1. KCsCl₂ (R3̄m), ε_biax = -0.5% in the (0001) plane: SevenNet-0+D3(BJ) (machine-learned potential) energy difference ΔE with respect to the unstrained lattice 0.131 meV atom⁻¹, average in-plane stress (σ_xx + σ_yy)/2 (tensile > 0) -0.119 GPa
2. Pd₄PtCo₄Fe₃ (Pmm2), ε_biax = -0.75% in the (010) plane: EAM (force field) energy difference ΔE with respect to the unstrained lattice 0.784 meV atom⁻¹, average in-plane stress (σ_xx + σ_yy)/2 (tensile > 0) -1.322 GPa
3. MgCdSTe (R3m), ε_biax = +1% in the (101̄0) plane: PET-MAD-S 1.6 (machine-learned potential) energy difference ΔE with respect to the unstrained lattice 1.369 meV atom⁻¹, average in-plane stress (σ_xx + σ_yy)/2 (tensile > 0) 0.746 GPa
4. ZnCd₄Te₅ (Imm2), ε_biax = -3% in the (001) plane: Stillinger-Weber (force field) energy difference ΔE with respect to the unstrained lattice 12.60 meV atom⁻¹, average in-plane stress (σ_xx + σ_yy)/2 (tensile > 0) -2.099 GPa